Calculated properties

With Stillinger-Weber (force field), we obtain for orthorhombic Hg2Cd3S4Te [Imm2, orthorhombic] (pressure: 1 GPa) a mean atomic volume of 26.1 Å3/atom.